## hexagonal Ti5Si3C(21-32) surface [P63/mcm]
r2SCAN results
E_surf: 2.39 J/m^2

## orthorhombic LaRh5P2 (lanthanum rhodium phosphide) [Immm], (103) surface plane
r2SCAN results
E_surf: 1.54 J/m^2

## tetragonal NaInSe2 (sodium indium selenide) [I-42d], (110) surface plane
r2SCAN+rVV10 results
E_surf: 0.50 J/m^2

## rhombohedral NaNbO3 (sodium niobium oxide) [R3c], (02-21) surface plane
r2SCAN+rVV10 results
E_surf: 1.25 J/m^2

## TiRh2Cu [P4/mmm], (100) surface
r2SCAN results
E_surf: 2.30 J/m^2

## orthorhombic Hf3Bi2Sb (hafnium bismuth antimonide) [Cmcm], (010) surface plane
r2SCAN+rVV10 results
E_surf: 0.93 J/m^2

## rhombohedral Hg3In2Se6 (mercury indium selenide) [R3], (02-21) surface plane
r2SCAN+rVV10 results
remark: perhaps lowered by a distortion
E_surf: 0.41 J/m^2

## LuFe4B [P6/mmm], (21-31) surface
r2SCAN results
E_surf: 2.49 J/m^2

## tetragonal V2FeGe (vanadium iron germanide) [P42/mmc], (102) surface plane
r2SCAN results
E_surf: 2.34 J/m^2

## Heusler Ni2HfGa(110) surface, spin-restricted
r2SCAN+rVV10 results
E_surf: 2.07 J/m^2

## hexagonal K3Bi(21-30) surface [P63/mmc]
r2SCAN+rVV10 results
E_surf: 0.32 J/m^2

## orthorhombic MnFeB3 (manganese iron boride) [Cmcm], (170) surface plane
r2SCAN results
E_surf: 2.02 J/m^2

## orthorhombic Zr2W3Si4 (zirconium tungsten silicide) [Pnma], (301) surface plane
r2SCAN results
E_surf: 2.14 J/m^2

## Mg2SbN [P63/mmc], (20-21) surface
r2SCAN results
E_surf: 0.95 J/m^2

## orthorhombic TbSnGe (terbium tin germanide) [Cmcm], (111) surface plane
r2SCAN results
E_surf: 0.84 J/m^2

## hexagonal Ti-Au-Al compound TiAuAl(10-12) surface [P63/mmc]
r2SCAN results
E_surf: 1.52 J/m^2